Simulation summary

[r2SCAN+rVV10] F-terminated α-cristobalite SiO2(101) (4.9 F/nm²), surface O atom (bonded to 2 Si; 1.4 Å below the surface's top heavy atom; one of 4 alike): d(O–Si) = 1.61 Å